DFT results

r²SCAN gives an O atom (neighbours Zn at 2.10 Å (which has 4 O), In at 2.11 Å (4 O), In at 2.28 Å (5 O), In at 2.42 Å (5 O); 2.45 Å from the defect) at an O vacancy (charge 0; the missing O was bonded to 3 In; nearest metals In at 1.7 Å, In at 1.8 Å, In at 2.1 Å, Zn at 3.1 Å and In at 3.2 Å) in amorphous InGaZnO4 (remark: such values missed their lab check; a learned potential made the glass) a ¹⁷O quadrupole coupling C_Q (eQV_zz/h) of 4.61 MHz and an EFG asymmetry parameter η of 0.12.

ωB97M-V//r²SCAN+rVV10 predicts that the reaction Ru(chd)(CO)3 → Ru(chd)(CO)2* + CO (Ru(chd)(CO)3 = tricarbonyl(1,3-cyclohexadiene)ruthenium) at a full inhibitor layer of bis(dimethylamino)dimethylsilane (bound by SiMe2(NMe2)2 + H* → SiC4H12N* + C2H7N; 2.1 per nm²), less one molecule per cell, on a-SiO₂ with an OH site density of 4.1 sites/nm² (A = 1.45 nm² per cell) (remark: not checked against measurements; one patch of a glass that a learned potential made; the reference layer relaxed to a lower form; the slab has a lower form) has a TS energy relative to separated reactants of 0.65 eV, an energy barrier with respect to the adsorbed state of 1.42 eV, a transition-state destabilization by the inhibitor (positive if raised), inhibited minus uninhibited surface at their respective best sites of 0.05 eV, a reaction energy before product desorption, relative to the separated reactants of 0.33 eV and an E(separated products) − E(separated reactants) of 0.58 eV.

harmonic transition-state theory on optB88-vdW//rev-vdW-DF2 gives the reaction IrCp(CO)2* → Ir(cyclo[CCHCHCHCH])(CO)2* + H* on Ir(211) (remark: the same calculation in rev-vdW-DF2 missed its lab check on barriers; it probably has a faster way to split) a log10 of the reverse rate constant in s⁻¹ at 300 °C, per site at unit coverages of 1.7 and a log10 of the reaction probability per incident gas molecule at 300 °C of 0.0.

harmonic transition-state theory on rev-vdW-DF2 predicts that NHNH(a) → NHN(a) + H(a) on the Ni(111) facet (remark: this method missed its lab check on barriers) has a log10 k_fwd (s⁻¹) at 200 °C of 4.5, a log10 k_fwd (s⁻¹) at 300 °C of 6.1, a log10 k_fwd (s⁻¹) at 400 °C of 7.2, a log10 of the reverse rate constant in s⁻¹ at 300 °C, per site at unit coverages of 2.5 and a log10 of the reaction probability per incident gas molecule at 300 °C of 0.0.

r²SCAN on HSE06 geometries gives Cu_Ti in anatase titanium dioxide (space group I4₁/amd) (charge 0, spin 3/2, about C2v symmetry, nucleus: Ti with 6 O at 1.88 to 1.98 Å, 3.75 Å from the atom with the most spin, mean of 2 alike) (remark: hardly checked against measurements for such a metal; a lower, rearranged state exists; in a test radical the isotropic part was over 25% off the all-electron value) a ⁴⁷Ti Fermi contact term a_iso of -1.64 MHz and an A_dip(⁴⁷Ti) (A∥ = A_iso + 2A_dip) of -0.38 MHz.

transition-state theory on HSE06-D3(BJ)//r²SCAN+rVV10 predicts that RuO4 adsorbed on a full inhibitor layer of CF3COOH (bound by CF3COOH + NH2* → C2O2F3* + NH3; 3.4 per nm²), less one molecule per cell, on amorphous Si3N4 with 4.3 NH2 and 4.3 NH per nm² (1.16 nm² cell, gas at 10 Pa) (remark: not checked against measurements; one patch of a glass that a learned potential made; the slab has a lower form; with estimated vibrations) has a log10(θ) at adsorption-desorption equilibrium for the intact molecule, 250 °C, reactions ignored of -6.5.

ωB97M-V/C-PCM//B3LYP-D4 predicts that Si–H cleavage of SiH₃-H by F⁻ (in water) (3 additional explicit H₂O, etchant at 1 mol L⁻¹, associative reaction path) (remark: this method missed its lab check) has a Gibbs free energy of the reactant complex relative to the separated reactants at 25 °C of 31.7 kJ/mol, a Gibbs free energy of the first transition state (Si-F bond formation) relative to the separated reactants at 25 °C of 59.6 kJ/mol, a Gibbs free energy change for forming the intermediate adduct from the separated reactants at 25 °C of 47.8 kJ/mol, a Gibbs free energy of TS2 (Si–H bond cleavage with H transfer) relative to the separated reactants at 25 °C of 101.9 kJ/mol and a ΔG of the product complex vs. separated reactants (25 °C) of -27.7 kJ/mol.

r²SCAN gives a freestanding (0001) thin film (t = 0.48 nm) of molybdenum phosphide (MoP) (space group P6̄m2) (3 atomic planes thick, phosphorus outermost on each side) (remark: not checked against measurements) an excess energy with respect to bulk at 0 K with black P as the reference for surplus atoms of 0.665 eV per atom and a surface energy per nominal area at 0 K (excess atoms referenced to black phosphorus) of 1.76 J/m².

PBEsol + non-self-consistent spin-orbit coupling on rescaled r²SCAN geometries predicts that an isolated [110] nanowire with a diameter of 1.04 nm, made of gold (Au) (space group Fm3̄m) (periodic cell of 14 atoms, current parallel to the wire, at 300 K) (remark: not checked against measurements) has a ballistic quantum conductance at ΔEF = -0.2 eV of 10.6 G₀, a ballistic quantum conductance at ΔEF = -0.1 eV of 11.0 G₀, a ballistic quantum conductance at ΔEF = +0.1 eV of 11.7 G₀ and a ballistic quantum conductance at ΔEF = +0.2 eV of 11.3 G₀.

r²SCAN+rVV10 predicts that the band of the antisymmetric C-H stretch of CH3 bonded to N (the lower in wavenumber of 2 such; 5 modes per cell) at the reacting site after the step Si-H* + Hf(NEtMe)4 → Si-Hf(NEtMe)3* + HNEtMe on Si(100)-(2×1):H with one H bonded to each Si of every dimer (in-plane cell area of 1.2 nm²) (remark: the product may have lower forms) has a minimum harmonic wavenumber among the band's modes of 2986 cm^-1 and a harmonic frequency ω of the band's highest-frequency mode of 3022 cm^-1.

LDA gives wurtzite GaN doped with 8.33% La on the cation sites ((0001) film, +3% biaxial strain, one Ga₄₄La₄N₄₈ SQS, single-domain) (remark: not checked against measurements) a stiffness matrix element C11 of 264 GPa, a stiffness matrix element C12 of 94 GPa, a stiffness matrix element C13 of 93 GPa, a stiffness matrix element C33 of 299 GPa and a stiffness matrix element C44 of 85 GPa.

r²SCAN-D4//ωB97X-D3(BJ) predicts that the gas-phase dissociative ionization e⁻ + i-C3F7I → CF3CFICF2⁺ + F + 2 e⁻ (parent molecule: heptafluoro-2-iodopropane) has a thermochemical threshold at 0 K of 13.29 eV.

B2GP-PLYP-D3(BJ)//ωB97X-D3(BJ) predicts that H atom loss from gaseous CHFClI to form CFClI (remark: not checked against measurements) has a bond dissociation energy D_0 of 3.96 eV.

scalar-relativistic MP2 predicts that a neutral Nb atom interacting with a neutral Pt atom in vacuum (energies in the center-of-mass system, collision at zero impact parameter, lowest state found) (remark: not checked against measurements) has an internuclear separation at closest approach for E = 300 eV of 0.956 Å and an internuclear separation at closest approach for E = 1000 eV of 0.724 Å.

r²SCAN+rVV10 gives polar orthorhombic (Pca21) Hf0.5Zr0.5O2 with Al on 3.12% of the cation sites and Ta on 3.12% of the cation sites (stress-free, one quasi-random Hf15Zr15AlTaO64 cell, uniform polarization reversal with the polar and spacer layers swapping roles) (remark: not checked against measurements; another path to the same state is lower) a polarisation switching barrier of 71.0 meV per formula unit.

ωB97M-V//ωB97X-D3(BJ) predicts that the gas-phase dissociative ionization e⁻ + SiCl2(OiPr) → SiCl2⁺ + OiPr + 2 e⁻ (remark: not checked against measurements) has a thermochemical threshold at 0 K of 12.57 eV.

HSE06 gives interstitial hydrogen in amorphous indium gallium oxide (In:Ga = 1:5) (structure 6, 180 atoms per cell, EF = EC, μ = ½E(H₂)) (remark: a learned potential made the glass; not checked against measurements) a ΔEf of the most stable configuration among the sites, q = +1 of -0.76 eV and a formation energy E_f at the most favorable site for charge -1, with the -1 state restricted to the hydride of 0.62 eV.

RPBE + transition-state theory with r²SCAN vibrations predicts that Al on Sc's site paired with one Sc vacancy in Al3Sc (space group Pm-3m) (remark: the same calculation in r2SCAN missed its lab check on diffusion in compounds) has a log10(D_defect / cm² s⁻¹) at 300 °C of -26.8.

r²SCAN predicts that 1/2[11̄0](110) slip in calcium fluoride (CaF₂) (space group Fm3̄m) (glide plane in the 1.92 Å interlayer gap) (remark: not checked against measurements) has a γus (normal relaxation only) of 1472 mJ/m², a position of the unstable stacking fault as a fraction of the slip vector (normal relaxation only) of 0.5 and a τ_max (relaxed only along the normal) of 16.19 GPa.

HSE06 on r²SCAN geometries gives an In atom (with a share of the trapped electrons; neighbours O at 2.08, 2.17, 2.21 and 2.29 Å; nearest metal In at 2.82 Å; 2.67 Å from the defect) at interstitial H (charge -1; as a hydroxyl; nearest metals Zn at 2.4 Å, Ga at 2.5 Å, In at 2.7 Å, In at 2.7 Å and In at 2.7 Å) in amorphous indium gallium zinc oxide with an atomic ratio of In:Ga:Zn = 2:1:3 (remark: such values missed their lab check, which had only other elements; a learned potential made the glass; metals trap two of the electrons, and in HSE06 such forms are almost never as stable as charge +1; includes a lasting rearrangement of the glass) a C_Q (e²qQ/h) of ¹¹⁵In of -236 MHz and an EFG asymmetry parameter η of 0.87.

a collision-limit estimate on ωB97M(2)//PBE0-D3(BJ) gives the gas-phase reaction InPh3 → InPh2 + Ph (remark: not checked against measurements) a log10(k∞,max/s⁻¹) at 200 °C of -15.2, a log10(k∞,max/s⁻¹) at 300 °C of -8.9 and a log10(k∞,max/s⁻¹) at 400 °C of -4.5.

HSE06 predicts that Mo_Sc in bixbyite scandium oxide (site 8a, first coordination shell 6 × O, average site–O distance 2.12 Å) (remark: less sure for a partly filled d or f shell; the host's gap may be too narrow) has a (-/0) acceptor level above the valence band of 5.49 eV and a (-/0) acceptor level below the conduction band of 0.22 eV.

LDA on r²SCAN+rVV10 geometries predicts that a free-standing (210) film of 7 cation layers cut from antipolar orthorhombic (Pbca) Hf0.5Zr0.5O2 (indexed on a 10.0 × 5.2 × 5.1 Å cell, Hf and Zr in alternate planes, bare) (remark: not checked against measurements) has a γ_surf (mean of both faces) of 1.9 J/m², an E_rel (reference: bulk monoclinic P21/c) of 648.1 meV per cation, a parent bulk phase energy with the monoclinic (P21/c) bulk set to zero of 27.2 meV per cation and an unsigned vacuum potential jump ΔV_vac between opposite faces of 0.22 eV.

RPA+rSE@PBEsol//r²SCAN+rVV10 gives hydroxylated monoclinic HfO₂(1̄11) (2.3 terminal OH and 2.3 bridging OH per nm²) with adsorbed SiCl₄ (non-dissociative adsorption, θ = 0.76 nm⁻²) (remark: not checked against measurements; at best metastable, as a reacted form is lower in r2SCAN+rVV10) an adsorption energy (negative if bound) of -1.27 eV.

PBEsol gives hydrogen atoms inserted at random interstitial positions in ruthenium (Ru) (space group P6₃/mmc) (defect-to-lattice-site ratio 12.0:100) a typical dNN(H–H) of 2.71 Å, a typical dNN(H→Ru) of 1.91 Å and a typical dNN(Ru–Ru) of 2.61 Å.

r²SCAN+rVV10 gives a Ti atom (in C9H21O3Ti; bonded to 3 O, and to 3 O of the surface) of the adsorbed product of the step O-H* + Ti(OiPr)4 → O-Ti(OiPr)3* + iPrOH on hydroxylated (0001) surface of α-Al₂O₃ with a bridging OH density of 15.3 nm⁻² (coverage = 0.73/nm2) (remark: the product may have lower forms) a shortest Ti–O bond length of 1.86 Å, a longest Ti-O bond distance of 1.88 Å, a shortest Ti–O bond length to the surface of 1.87 Å, a longest adsorbate–surface Ti–O bond of 2.25 Å and a z − z(top heavy atom of the adsorbate-free surface) of 1.4 Å.

HSE06 gives Fe on Mg's site in rutile MgF2 (space group P42/mnm) (remark: less sure for a partly filled d or f shell; the host's gap may be too narrow; this method missed its lab check) a (0/+) donor level above the valence band of 4.28 eV, a (0/+) donor level below the conduction band of 5.18 eV, a (-/0) acceptor level above the valence band of 9.14 eV and a (-/0) acceptor level below the conduction band of 0.33 eV.

r²SCAN predicts that an In atom (bonded to 5 O; 2.26 Å from the defect) at an O vacancy holding one H (charge -1; as H on metal; the missing O was bonded to 4 In; nearest metals In at 2.2 Å, In at 2.2 Å, In at 2.2 Å, In at 2.3 Å and In at 3.6 Å) in amorphous In-Ga-Zn oxide (In:Ga:Zn = 10:1:1) (remark: such values missed their lab check, which had only other elements; a learned potential made the glass; it may ionize in a larger cell; metals trap two of the electrons, and in HSE06 such forms are almost never as stable as charge +1) has a C_Q (e²qQ/h) of ¹¹⁵In of -223 MHz and an EFG asymmetry parameter η of 0.63.

optB88-vdW//rev-vdW-DF2 predicts that atomic Cu adsorbed on Al-terminated θ-CuAl2(001) precovered with 3.4 CH3CH(CH2)CH3 per nm² (in-plane cell area 1.46 nm²) (remark: the same calculation in rev-vdW-DF2 missed its lab check on clean surfaces; the surface itself rearranges) has a formation energy with respect to Cu(s) of -0.21 eV and a shift in adsorption energy vs. the clean surface (positive if weaker) of -0.58 eV.

RPBE//rev-vdW-DF2 gives the reaction AlH2(acac)* → AlH(acac)* + H* on Al-terminated RuAl(100) (acac: acetylacetonate) an energy barrier for the surface reaction from the adsorbed initial state of 0.62 eV and a transition-state level on the energy profile, with the gas-phase reactant as zero of -0.82 eV.

PBE0-D3(BJ)/SMD//B3LYP-D4 with no outer waters gives the aqueous conversion of [Cu(C2H4N4)(OH)(H2O)3]⁺ (square pyramidal, doublet, ligand bound by 1 ring N, protonated at ring N) to [Cu(C2H4N4)(OH)(H2O)2]⁺ (square planar, doublet, ligand bound by 1 ring N, protonated at ring N) (balanced by liquid water; ligand, in any protonation state: 3-amino-1,2,4-triazole) (remark: not checked against measurements) a ΔG° at 25 °C of -0.3 kJ/mol.

PBEsol (partly with r²SCAN force constants) + T-matrix and Boltzmann transport gives interstitial B in MgO (space group Fm-3m) (charge +3, no free-carrier scattering, 1e20 defects/cm³) (remark: the same calculation in r2SCAN missed its lab check on dopants that give free carriers; the defect's scattering is probably a little low) a 300 K lattice thermal conductivity with phonon MFPs boundary-limited to 20 nm of 14.1 W/(m·K), a 300 K lattice thermal conductivity with phonon MFPs boundary-limited to 100 nm of 20.7 W/(m·K) and a 300 K lattice thermal conductivity with phonon MFPs boundary-limited to 1000 nm of 27.6 W/(m·K).